First-principles data

compound	system	functional	remark	mean harmonic wavenumber weighted by IR intensity [cm^-1]	harmonic vibrational frequency upon H-to-D isotopic substitution [cm^-1]
(SH + H)/Ge(100)-(2×1) with one pair on every dimer and all pairs oriented alike along the row	band of the rock of CH3 bonded to Si (mixed with the antisymmetric Si-C stretch of CH3 bonded to Si; bend of SH bonded to Ge; the 2nd highest in wavenumber of 3 such; 2 modes per cell) at the reacting site after the step S-H* + SiMe3(NMe2) → S-SiMe3* + HNMe2, cell area 1.3 nm²	r2SCAN+rVV10	the product may have lower forms	757	591
(2×1)-reconstructed Si0.5Ge0.5(100) surface with each dimer atom capped by a single H	band of the antisymmetric deformation of CH3 bonded to N (the lower in wavenumber of 2 such; 2 modes per cell) at the reacting site after the step Si-H* + Hf(NEtMe)4 → Si-Hf(NEtMe)3* + HNEtMe, cell area 1.2 nm²	r2SCAN+rVV10	one random arrangement of the alloy; the product may have lower forms	1432	1027